- reaction Al(CH3)3* → Al(CH3)2* + CH3* on Al-terminated RuAl(100) precovered with 2.5 Me-amd per nm², 1.61 nm² cell, Me-amd: N,N'-dimethylacetamidinate: rev-vdW-DF2 (remark: the layer rearranges into a higher form than its reference, and a lower one may exist) length of the breaking Al-C bond in the transition state 3.50 Å, magnitude of the TS imaginary frequency with the slab atoms held fixed 206 cm^-1, q_Bader(ads) at the TS -0.40 e, ΔZPE‡ (forward) -0.05 eV
- dissociation of adsorbed Al(CH2CHCH2)(CH3) into adsorbed Al(CH3) and CH2CHCH2 on the Al-terminated Ni2Al3(10-11) surface: rev-vdW-DF2 length of the breaking Al-C bond in the transition state 3.57 Å, magnitude of the TS imaginary frequency with the slab atoms held fixed 45 cm^-1, ΔZPE‡ (forward) -0.01 eV
- reaction AlH(CH3)2* → AlH(CH3)* + CH3* on Al/Ir-terminated IrAl(110) precovered with 7.8 Cl per nm², cell cross-section 1.02 nm^2: rev-vdW-DF2 (remark: the saddle has no imaginary mode on a rigid slab; the surface itself rearranges; the layer rearranges into a higher form than its reference, and a lower one may exist; the barrier may be too low, as DFT didn't follow the whole path) length of the breaking Al-C bond in the transition state 2.98 Å, q_Bader(ads) at the TS 0.62 e, ΔZPE‡ (forward) 0.00 eV
- the reaction Al(CH3CH(CH2)CH3)3Cl* → Al(CH3CH(CH2)CH3)2Cl* + CH3CH(CH2)CH3* on Al-terminated D023-ZrAl3(110): rev-vdW-DF2 (remark: the barrier may be too low, as DFT didn't follow the whole path) length of the breaking Al-C bond in the transition state 4.77 Å, magnitude of the TS imaginary frequency with the slab atoms held fixed 37 cm^-1, q_Bader(ads) at the TS -0.97 e, ΔZPE‡ (forward) -0.03 eV
- dissociation of adsorbed Al(N(CH3)2)2(Cp) into Al(N(CH3)2)2 and Cp, both adsorbed, on Al-terminated NiAl(100): rev-vdW-DF2 length of the breaking Al-C bond in the transition state 2.49 Å, magnitude of the TS imaginary frequency with the slab atoms held fixed 328 cm^-1, q_Bader(ads) at the TS -2.97 e, ΔZPE‡ (forward) -0.12 eV